Simulation summary

We ran r2SCAN+rVV10 on tetragonal CrS₄Zn₂ (space group I-42m) and found that its harmonic average of the effective mass of holes over crystal directions is 1.348 m0 and its highest spin magnetic moment among all atomic sites is 2.103 μB.